Calculations on a 180°-twisted HfSe2 bilayer with AbC AcB stacking (at +4% biaxial strain, sites lettered from the bottom, anions in capitals) with rev-vdW-DF2 with spin-orbit coupling (remark: not checked against measurements) yield a mean electrostatic potential at the upper layer's atoms minus the lower's of 37.2 mV. Calculations on a 180°-twisted PtS2 bilayer with AbC AcB stacking (under a vertical pressure of 1 GPa, sites lettered from the bottom, anions in capitals) with HSE06 on r2SCAN+rVV10 geometries (remark: not checked against measurements) yield a mean electrostatic potential at the upper layer's atoms minus the lower's of 109.0 mV.